Calculations on an O vacancy near the interface of SiO2 on Si0.5Ge0.5(001) strained to Si (2.0 Å into the amorphous SiO2 from interface 1, total charge 0, reaction: Si-Si + HF → Si-F + H-Si) with HISS (remark: one path at one site in one model; an end point may not be fully relaxed; the path dips below its end; the products have a lower arrangement; not checked against measurements) yield an energy of the final state relative to the neutral site alone and HF in the gas of -0.82 eV.

With r²SCAN+rVV10, we obtain for a regular Hf-O bond near the interface of an orthorhombic Hf0.5Zr0.5O2(100) film on amorphous SiO2 (0.2 Å into the orthorhombic Hf0.5Zr0.5O2 from interface 1, total charge 0, reaction: among the atoms of Hf-O + HF, a step that breaks Zr-O, Hf-O, Hf-O, Hf-O, Si-O and F-H and forms Zr-O, Hf-O, Hf-O, Si-F and O-H) (remark: one path at one site in one model; an end point may not be fully relaxed; the path dips below its end; not checked against measurements) an energy of the final state relative to the neutral site alone and HF in the gas of -0.62 eV.